Calculated properties

When hydrogen interstitial near the interface between monoclinic ZrO2(001) and amorphous SiO2 (amorphous SiO2 layer, 0.4 Å away from interface 1, bonded to 1 oxygen when the charge is +1 and to 2 zirconium when it is -1) is calculated with HSE06 hybrid DFT (remark: one site in one model; a metastable level; the H stays a proton, with its electrons on the stack's own atoms; this method missed its lab check), the trap energy above the monoclinic ZrO2 valence band, +1/0 transition is 5.01 eV, the ε(+1/0) below the conduction band minimum of monoclinic ZrO2 is 0.20 eV, the Fermi level above the amorphous SiO2 VBM at which charge states +1 and 0 have equal formation energy is 5.55 eV and the trap level (+1/0) below EC of a-SiO2 is 1.92 eV.